La$_{2}$Ir$_{2}$Ni (C2/m), substitutional Ag on the Ir site, 1 in every 12 substituted | DFT (PBEsol) | mean density of states in a window of roughly ±0.4 eV centred on E$_{F}$ 0.693 states/eV per atom
Zr10Ga6N (P-31m), neutral Zr vacancy (site 3 of 3), 34-atom cell | HSE12s | mean density of states in a window of roughly ±0.4 eV centred on E$_{F}$ 0.636 states/eV per atom